Within r2SCAN with half a core hole, an O atom (neighbours Ga at 1.81 Å (which has 4 O), Ga at 1.85 Å (4 O), In at 2.08 Å (5 O)) in amorphous InGaZnO4 of low density (5.24 g/cm³) (defect-free, quenched sample 5, 1 eV broadening, energy scale calibrated to ZnO's measured peak) (remark: not checked against measurements; a learned potential made the glass) is found to have a cross section at the 1st of 3 maxima in the O K-edge NEXAFS spectrum of 1.19 Mb, a cross section at the 2nd of 3 maxima in the O K-edge NEXAFS of 1.34 Mb and a σ_abs at the 3rd of 3 O K-edge peaks of 0.52 Mb.